formula; system; functional; remark; thermochemical threshold energy at 0 K [eV]
dissociative ionization of gas-phase CuClBr by electron impact to give CuCl⁺ + Br + 2e⁻; -; CCSD(T)//ωB97X-D3(BJ); not checked against measurements; 12.14
electron-impact ion-pair formation from gas-phase ZrF₂(NH₂) giving ZrF(NH₂)⁺ and F⁻; -; r2SCAN-D4//ωB97X-D3(BJ); not checked against measurements; 10.18
the gas-phase ion-pair formation e⁻ + n-C4F9 → 1-C4F8⁺ + F⁻ + e⁻; parent molecule: nonafluorobutyl radical; PBE0-D3(BJ)//ωB97X-D3(BJ); not checked against measurements; 9.38
the gas-phase dissociative ionization e⁻ + TeH(NEtMe) → Te(NEtMe) + H⁺ + 2 e⁻; -; B2GP-PLYP-D3(BJ)//ωB97X-D3(BJ); not checked against measurements; 15.97
gas-phase dissociative ionization e⁻ + EtCHO → CH2CH2CHO + H⁺ + 2 e⁻; parent molecule: propanal; PBE0-D3(BJ)//ωB97X-D3(BJ); -; 17.79
the gas-phase ion-pair formation e⁻ + SnCl2(PMe3) → SnCl(PMe3)⁺ + Cl⁻ + e⁻; -; ωB97M-V//ωB97X-D3(BJ); not checked against measurements; 6.37
the gas-phase dissociative ionization e⁻ + GaH(AsH3) → GaH + AsH3⁺ + 2 e⁻; -; PBE0-D3(BJ)//ωB97X-D3(BJ); not checked against measurements; 9.95
gas-phase ion-pair formation e⁻ + BBr3(py) → BBr2(py)⁺ + Br⁻ + e⁻; py: pyridine; B2GP-PLYP-D3(BJ)//ωB97X-D3(BJ); not checked against measurements; 5.75
the gas-phase dissociative ionization e⁻ + AsOCl3 → AsCl3⁺ + O + 2 e⁻; -; B2GP-PLYP-D3(BJ)//ωB97X-D3(BJ); not checked against measurements; 13.30
gas-phase ion-pair formation e⁻ + Ru(MeCp)H → RuH⁺ + MeCp⁻ + e⁻; -; ωB97M-V//ωB97X-D3(BJ); "not checked against measurements; a ground state's spin is unsure"; 10.35
dissociative attachment of a free electron to AsHF₂ (gas phase, products AsHF⁻ and F); -; CCSD(T)//ωB97X-D3(BJ); not checked against measurements; 3.44
gas-phase dissociative ionization e⁻ + MgCl(OiPr) → MgCl⁺ + OiPr + 2 e⁻; -; CCSD(T)//ωB97X-D3(BJ); not checked against measurements; 11.95